Q: What does MACE-MPA-0 (machine-learned potential) give for Pb2HfZrO6 (R-3)?
A: The maximum phonon frequency at Γ (simulation cell) is 746.8 cm⁻¹.

Q: What does PET-MAD-S 1.6 (machine-learned potential) give for monoclinic Pb6Sn2Te5S3 (Cm, no. 8)?
A: The maximum phonon frequency at Γ (simulation cell) is 224.4 cm⁻¹.

Q: What does SevenNet-l3i5 (machine-learned potential) give for orthorhombic Co4W2Si3Ge (Amm2, no. 38)?
A: The maximum phonon frequency at Γ (simulation cell) is 545.4 cm⁻¹ and the mixing enthalpy with respect to I4/mmm Co2WSi2 and I4/mmm Co2WGe2 is -2.340 meV per atom.

Q: What does SevenNet-l3i5 (machine-learned potential) give for tetragonal Cd4Sn4SeS5Te2 (I4mm, no. 107)?
A: The maximum phonon frequency at Γ (simulation cell) is 242.3 cm⁻¹.

Q: What does PET-OMat-S (machine-learned potential) give for monoclinic Tl4ZnHgSn2S8 (P2, no. 3)?
A: The maximum phonon frequency at Γ (simulation cell) is 326.2 cm⁻¹ and the mixing enthalpy with respect to C2 Tl2HgSnS4 and C2 Tl2ZnSnS4 is 7.387 meV per atom.

Task: estimate the SevenNet-l3i5 (machine-learned potential) result for monoclinic In8SiGe3O4 (C2, no. 5).
Answer: maximum phonon frequency at Γ (simulation cell) 277.4 cm⁻¹ and mixing enthalpy with respect to I-42d In2GeO and I-42d In2SiO -0.064 meV per atom

Task: estimate the MACE-MPA-0 (machine-learned potential) result for cubic ordered K1.75Li0.25O (P-43m, no. 215).
Answer: maximum phonon frequency at Γ (simulation cell) 297.2 cm⁻¹

Task: estimate the PET-OMat-S (machine-learned potential) result for BaPbSr2Hf2S8 (Amm2).
Answer: maximum phonon frequency at Γ (simulation cell) 464.5 cm⁻¹